Simulation summary

Crystal, Symmetry, Theory, Remark, Result
monoclinic AlGa3N4 (010) [wurtzite (11-20)] covered by tetragonal CuAlSe2 (103), -, r2SCAN+rVV10, -, separation work 1.15 J m-2; shortest interatomic distance across the interface 1.86 Å; interface dipole 1.29 eV
cubic Np4Ru7Sb6, Im-3m, r²SCAN, -, site magnetic moment (max.) 3.60 μ_B; Js 0.50 T; magnitude of the spin polarisation of the Fermi-level density of states 59 %; FM stabilisation energy against the most favourable competing order 14 meV per magnetic atom
amorphous SiO2/HfO2 stack with an oxide layer whose cations are 75% calcium and 25% lithium, -, r²SCAN, a learned potential made the glass, Vth shift -0.834 V; thickness added by the inserted layer 1.70 Å; E_form per cation w.r.t. crystalline oxide -0.710 eV
"hexagonal C (0001) contact on rhombohedral CsICl2 (01-12), fit 3", -, r2SCAN+rVV10 with HSE06 band edges, this method failed a lab check: a barrier's change between two metals on one substrate, electron Schottky barrier 0.579 eV; hole Schottky barrier 2.63 eV
R-3 YI3(0001) on I-42m Cu2WS4(001), -, r2SCAN+rVV10 with HSE06 band edges, -, valence band step from Cu2WS4 to YI3 -0.426 eV; conduction band step from Cu2WS4 to YI3 0.653 eV
tetragonal TiAl (101) covered by cubic V3Sb (110), -, r2SCAN+rVV10, -, separation work 4.12 J m-2; shortest interatomic distance across the interface 2.30 Å; contact potential difference -0.565 eV
P-4m2 Si3Ge(112) [diamond structure (110)] on Amm2 BaTiO3(010), -, r2SCAN+rVV10 with HSE06 band edges, -, valence band step from BaTiO3 to Si3Ge 3.16 eV; conduction band step from BaTiO3 to Si3Ge 0.472 eV
Cmcm NbB(010) on P-1 HfZrO4(001) [baddeleyite (001)], -, r2SCAN+rVV10, -, shortest interatomic distance across the interface 1.97 Å; interface dipole -0.332 eV
tetragonal As2OSr4, I4/mmm, r2SCAN+rVV10, -, average volume per atom 27.1 Å³/atom
cubic ZnAl2O4 (110) covered by cubic Pt (110), -, r2SCAN+rVV10, this method failed a lab check: work of separation, separation work 1.50 J m-2
rhombohedral LaCuO2 (01-12) covered by orthorhombic PtGe2 (010), -, r2SCAN+rVV10, -, shortest interatomic distance across the interface 1.94 Å; interface dipole 1.84 eV
cubic Mg3NF3 (100)/trigonal MgI2 (0001) heterojunction, -, r2SCAN+rVV10 with HSE06 band edges, -, valence band step from MgI2 to Mg3NF3 1.35 eV; conduction band step from MgI2 to Mg3NF3 2.70 eV